{"formula": "cubic AsGa", "case": "Rh replacing Ga, defect charge of +2", "xc": "r2SCAN meta-GGA", "remark": "such values missed their lab check, which had only other elements; one k-point can split like atoms by about 0.3 eV", "mean initial-state Ga 2p binding energy shift of 11 atoms at 4.0 Å from the defect centre, relative to the pristine crystal [eV]": 0.42}
{"formula": "beta-Ga2O3", "sg": "C2/m", "case": "Zn on Ga's site next to interstitial Li, charge 0, on the Ga site with 6 O at 1.94 to 2.07 Å", "xc": "r2SCAN meta-GGA", "remark": "such values missed their lab check, which had only other elements", "mean initial-state Ga 2p binding energy shift of 2 atoms at 2.9 Å from the defect centre, relative to the pristine crystal [eV]": 0.00, "Ga 2p EB(defective) − EB(pristine) in the initial-state picture for an atom 3.0 Å from the defect centre [eV]": 0.26, "mean initial-state Ga 2p binding energy shift of 2 atoms at 3.1 Å from the defect centre, relative to the pristine crystal [eV]": -0.07, "mean initial-state Ga 2p binding energy shift of 2 atoms at 3.8 Å from the defect centre, relative to the pristine crystal [eV]": -0.19}